PtCu2Au6 (space group No. 12) by DFT (r2SCAN) => permittivity at 633 nm (ε1) -8.6, permittivity at 633 nm (ε2) 12
V2W3Cr2 (space group No. 166) by DFT (r2SCAN) (remark: metallic, and in good metals electrons carry most of the heat) => bulk over shear modulus 1.88, longitudinal sound speed 5.24 km/s, transverse sound speed 2.93 km/s, mean sound speed 3.26 km/s, Debye temperature 403 K, minimum lattice thermal conductivity 1.1 W/(m K)
InClF2 (space group No. 136) by DFT (r2SCAN) => electron density of states mass 0.45 m_e, effective density of conduction states at 300 K 7.5e+18 per cm³, distance to the next conduction band 1.16 eV, hole mass 2.4 m_e, hole density of states mass 6.9 m_e, effective density of valence states at 300 K 4.6e+20 per cm³
Sr6CaSn(BO3)6 (space group No. 148) by DFT (r2SCAN) => field gradient Vzz (Sr) 6.69 ×10²¹ V/m², field gradient's asymmetry (Sr) 0.73, quadrupole coupling size (Sr) 49.4 MHz, highest NQR line (Sr) 7.86 MHz, field gradient Vzz (Ca) -1.68 ×10²¹ V/m², field gradient's asymmetry (Ca) 0.00
ScRh6Si4 (space group No. 187) by DFT (r2SCAN) => unscreened plasma energy of free electrons 3.23 eV, least unscreened plasma energy over polarisations 2.98 eV, lowest plasmon 19.30 eV, sunlight absorbed by an opaque piece 45 %, daylight through a 10 nm film 24 %, width of hyperbolic range 0.00 eV
Nb2CAs MAX phase (space group P63/mmc) by DFT (r2SCAN) => reflectance (450 nm) 46 %, reflectance (550 nm) 52 %, reflectance (633 nm) 56 %, reflectance (650 nm) 56 %
ScCrPt4Ga2 (space group No. 123) by DFT (r2SCAN) => states at Fermi level with spin-orbit coupling 0.14 per eV per atom
Cs2ThPu3O12 (space group R-3) by r2SCAN+U => other spins edge below the valence band top 0.71 eV, other spins edge above the conduction band bottom 0.56 eV
PtGeSe4 (space group No. 12) by r2SCAN+rVV10 => band centre from the valence band top (filled shells, Se 4p) -3.15 eV
La8As3PSe4 (space group No. 166) by r2SCAN+rVV10 => mean Bader basin volume (La) 23.1 Å³, mean Bader basin volume (As) 34.5 Å³, mean Bader basin volume (P) 32.8 Å³, mean Bader basin volume (Se) 33.9 Å³
Ta2Nb5Ni6 (space group No. 166) by DFT (r2SCAN) => shear modulus 94.4 GPa, Young's modulus 247 GPa, Poisson ratio 0.31, density 10.5 g/cm³, hydrostatic bulk modulus 217 GPa, universal anisotropy index 0.13
Ti6Zn5In (space group No. 71) by DFT (r2SCAN) => mean Bader basin volume (Ti) 12.5 Å³, mean Bader basin volume (Zn) 18.7 Å³, mean Bader basin volume (In) 23.4 Å³
Bi3Sb2 (space group No. 8) by r2SCAN+rVV10 => shear modulus 20.1 GPa, Young's modulus 51.1 GPa, Poisson ratio 0.27, density 8.58 g/cm³, hydrostatic bulk modulus 33.1 GPa, universal anisotropy index 2.4
Sc8Co2Ru (space group No. 12) by DFT (r2SCAN) => colour CIELAB (L*) 77, colour CIELAB (a*) -1, colour CIELAB (b*) -2, colour CIELAB (C*) 2
CuAuNb2S4 (space group P-3m1) by DFT (r2SCAN) => mean Bader basin volume (Cu) 18.0 Å³, mean Bader basin volume (Au) 23.4 Å³, mean Bader basin volume (Nb) 13.2 Å³, mean Bader basin volume (S) 19.8 Å³
LuAsSe (space group Pnma) by DFT (r2SCAN) => shear modulus 54.9 GPa, Young's modulus 135 GPa, Poisson ratio 0.23, density 8.58 g/cm³, hydrostatic bulk modulus 83.0 GPa, universal anisotropy index 0.42